Calculated properties

Formula & Symmetry & System & Theory & Net magnetic moment [μB per atom] \\
\hline
CuCo$_{3}$MoTa & No. 160 & - & r2SCAN+rVV10 & 1.09 \\
V$_{2}$Sn$_{2}$SSe$_{7}$ & No. 156 & cell parameters taken from Ti$_{2}$V$_{2}$SSe$_{7}$ & r2SCAN+D3(BJ) & 0.17 \\
Al$_{2}$Co$_{8}$MoW & No. 156 & - & PBEsol+SOC & 0.14 \\
InRhFeHf & No. 216 & cell parameters taken from HfFeRhAl & LDA (VWN) & 0.00 \\